{"formula": "single Ru adatom on clean TiN(100)", "xc": "r2SCAN+rVV10", "shortest adatom–N bond length at the saddle point of the hop with the lowest activation energy [angstrom]": 2.19, "height above the topmost atom of the clean surface at the saddle point of the lowest-barrier hop [angstrom]": 1.57, "Bader partial charge at the lowest-barrier hop's transition state [e]": -0.15, "size of the adatom's Hirshfeld spin moment at the activated state of the easiest hop [Bohr magnetons]": 0.52}